## amorphous SiO2 with 4.1 OH/nm², reaction Ru(tmm)(CO)3 → Ru(tmm)(CO)2* + CO (Ru(tmm)(CO)3 = tricarbonyl(trimethylenemethane)ruthenium) at a full inhibitor layer of 1,3-dimethylimidazol-2-ylidene (bound by IMe + H* → C5H9N2*; 0.7 per nm²), 1.45 nm² periodic slab, gas held at 10 Pa
transition-state theory on ωB97M-V//r2SCAN+rVV10 results
remark: not checked against measurements; from a constrained structure, not a true saddle; one patch of a glass that a learned potential made; the slab has a lower form; with estimated vibrations
log10 of the net rate per site in s⁻¹ at 150 °C, ignoring competing reactions: -13.2
log10 of the net rate per site in s⁻¹ at 250 °C, ignoring competing reactions: -11.0
log10 of the net rate per site in s⁻¹ at 350 °C, ignoring competing reactions: -9.5